DFT results

compound; symmetry; system; functional; remark; result
ilmenite-type zinc tin trioxide; R-3; +2% (0001) biaxial strain; PBEsol; without LO-TO splitting; highest zone-center phonon 583 cm-1
Y2SiGeO7; Cm; uniaxial [010] strain of -2%; MACE-MPA-0 (machine-learned potential); -; volume 13.9 Å³/atom
MgZrOs2C4; P4mm; -; PBE; -; density of states within about 0.2 eV of the Fermi level 0.518 states/eV per atom
Co3IrSi4; R3; -; MACE-MPA-0 (machine-learned potential); -; lowest optical phonon at the zone centre (negative if imaginary) 122.8 cm⁻¹